First-principles data

optB88-vdW//rev-vdW-DF2 run on the reaction Al(C2H5)3Br* → Al(C2H5)3* + Br* on Al-terminated γ-TiAl(110) (remark: this method puts whole depositions too far uphill) finished: reaction energy (each species adsorbed separately) = 0.04 eV
scalar-relativistic CCSD(T) run on S–Pd pair (neutral atoms, isolated), lowest electronic state found, relative to the separate atoms (remark: not checked against measurements) finished: interaction energy (0.25 Å apart) = 7921.2 eV, interaction energy (0.3 Å apart) = 5255.5 eV, interaction energy (0.35 Å apart) = 3653.5 eV, interaction energy (0.4 Å apart) = 2552.2 eV, interaction energy (0.45 Å apart) = 1825.4 eV, interaction energy (0.5 Å apart) = 1341.3 eV